transition-state theory on ωB97M-V//r²SCAN+rVV10 run on amorphous HfO₂ surface bearing 6.7 OH groups per nm², Si2H6 adsorbed, at a gas pressure of 10 Pa, in a 1.19 nm² simulation cell (remark: not checked against measurements; one patch of a glass that a learned potential made) finished: common logarithm of the fraction of sites occupied by the intact molecule at equilibrium at 250 °C, disregarding reactions = -5.3